First-principles data

We ran r²SCAN ΔSCF on r²SCAN+rVV10 geometries on a surface Rh atom (bonded to 9 Rh, and to Si of the adsorbate; 0.1 Å above the adsorbate-free surface's top heavy atom; one of 3 alike) beside reacted SiI4 (split into ISi (on Rh) and 3 × I (on Rh)) on pristine Rh(111) (coverage 1.01 per nm²) (remark: its lab check passed, but had no case like this; other products may be lower) and found that its Rh 3d5/2 XPS peak position on a Fermi-referenced binding-energy scale calibrated with one measured line is 306.90 eV, its Rh 3d5/2 binding energy shift relative to the substrate peak is -0.32 eV, its initial-state Rh 3d5/2 chemical shift referenced to the substrate signal is -0.52 eV and its relaxation contribution to the Rh 3d5/2 chemical shift with respect to the substrate peak is 0.20 eV.